Calculations on Cu4FeS4 in I-42m with r2SCAN yield a net spin moment of 0.44 μB/atom. Calculations on MgHfF6 in Fm-3m with r2SCAN yield a K_0 of 83 GPa. Calculations on orthorhombic Cu2InMg6 in Immm (face: (0 1 0), rich: In) with r2SCAN yield a surface energy of the most stable (010) termination in the In-rich limit of 0.71 J/m2. Calculations on hexagonal C5Ga3Zr3 in P63/mmc with PBEsol yield a K_0 of 194 GPa. With RPBE, we obtain for the (10-12) surface of Fe2Co3Si in P-3m1 (slab: large) a DFT (RPBE) adsorption energy for O* of -0.409 eV. Calculations on the (10-14) facet of rhombohedral CSeY2 in R-3m with r2SCAN (remark: on (10−14), next to C and Y) yield a final-state energy for H2 dissociation onto adjacent sites (r2SCAN) of -0.84 eV. Calculations on rhombohedral NbO56Ti8V15 in R3 with HSE06 yield a calculated band gap with SOC of 3.46 eV. Calculations on the (1 1 1) facet of cubic ordered Hf0.5Zr0.5Zn in Fm-3m with r2SCAN yield a γ_surf of 2.02 J/m2.